Q: What does r²SCAN give for AgNiAs₂ (No. 164)?
A: The per-atom electron population of the occupied As(4p) states is 3.6 and the E_F-referenced center of mass of the occupied As 4p partial DOS is -3.92 eV.

Task: estimate the r²SCAN result for Ag2Nb4O11 (R3c).
Answer: per-atom electron population of the occupied Ag(4d) states 9.9, occupied Ag 4d band centre relative to the VBM -1.08 eV, per-atom electron population of the occupied Nb(4d) states 2.5, occupied Nb 4d band centre relative to the VBM -4.27 eV, per-atom electron population of the occupied O(2p) states 4.9 and occupied O 2p band centre relative to the VBM -2.93 eV